DFT results

[HSE06 ΔSCF on r²SCAN+rVV10 geometries] pristine MgO(100), surface Mg atom (bonded to 5 O, and to O of the adsorbate; 0.1 Å above the adsorbate-free surface's top heavy atom) beside intact adsorbed AlMe2(OiPr), surface coverage 0.71 nm⁻² (remark: its lab check passed, but had no case like this; its calibration, in a metal, may not carry over): Mg 2p3/2 core ionization energy (relative to the vacuum level of the surface with no adsorbate, calibrated using one experimental peak) = 53.57 eV